DFT-LDA predicts that a two-dimensional crystal of Ge2ZrF8 (C2/m, No. 12) (2 layers) has a theoretical energy band gap of 4.4 eV. MS-B86bl gives the (001) Ta2Mn surface (I4/mmm, No. 139) (19.3 Å film) a theoretical energy band gap of 0.0 eV. mBEEF gives the (010) PtSeTe surface (C2/m, No. 12) (4.0 Å film) a theoretical energy band gap of 0.0 eV. GGA-PBEsol gives the (101) BaZnSe2 surface (P42/m, No. 84) (12.8 Å film) a theoretical energy band gap of 2.1 eV. HSE predicts that the (101) surface of Ruddlesden-Popper Sr3Fe2O6 (I4/mmm) (7.5 Å film) (remark: not the ground state) has a theoretical energy band gap of 2.1 eV. HSE predicts that Y2RhPd (Fm-3m, No. 225) has a theoretical energy band gap of 0.0 eV. HSE gives Cu4Hg2Ge2Te7S (P1, No. 1) a theoretical energy band gap of 0.4 eV. r²SCAN predicts that Ti4Au4AlIn3 (Imm2, No. 44) has a theoretical energy band gap of 0.0 eV.